formula & space group & case & method & result \\
\hline
Nb₂WMoSe₈ & Pmm2, orthorhombic & under biaxial strain of +0.5% in the (010) plane & r2SCAN+D3(BJ) & lattice parameter a 3.394 Å; lattice parameter b 12.85 Å; c lattice constant 5.882 Å; mass density 7.104 g/cm³; mean distance to the closest neighbouring atom 2.547 Å; distance from selenium to the closest atom in its first coordination shell 2.528 Å \\
NbWMoC3 & P-6m2 & P-6m2 order with 14% unlike pairs & r2SCAN & density of states within about 0.4 eV of the Fermi energy 0.376 states/eV per atom \\
Ge₂Al₂O₅ & P3̄m1, trigonal & - & rev-vdW-DF2 & heat of formation -1.96 eV per atom \\
CdZnS₂ & R3m, rhombohedral & - & Stillinger-Weber (force field) & atomic volume 22.2 A^3/atom \\
ReMo₃S₈ & Imm2, orthorhombic & - & r2SCAN+rVV10 & density of states within about 0.4 eV of the Fermi energy 0.230 states/eV per atom \\
ZnNiTi₂O₆ & R3, rhombohedral & - & PET-OMat-S (machine-learned potential) & G_VRH 67.42 GPa; isotropic Young's modulus in the Voigt–Reuss–Hill (VRH) scheme 178.9 GPa; elastic tensor component C11 310.2 GPa; elastic tensor component C12 153.2 GPa; elastic tensor component C13 103.7 GPa; elastic tensor component C33 238.5 GPa \\
BaK₂S₂ & P3̄m1, trigonal & lattice fixed to that of BaAg₂S₂ & PET-OMAD-S+D3(BJ) (machine-learned potential) & elastic tensor component C11 107.0 GPa; elastic tensor component C12 118.2 GPa; elastic tensor component C13 112.2 GPa; elastic tensor component C33 102.0 GPa; elastic tensor component C44 24.84 GPa \\
LaMn₄Al₈ & I4/mmm, tetragonal & - & PBE & magnetic moment per atom 0.00 μB/atom \\